Q: What does r²SCAN with semicore states give for an O atom (bonded to 2 In and 2 Zn at 1.95 to 2.27 Å) in amorphous InGaZnO4 (cooled at 270 K/ps) (defect-free, quenched sample 2) (remark: such values missed their lab check; a learned potential made the glass)?
A: The quadrupole coupling C_Q of ¹⁷O is 2.45 MHz.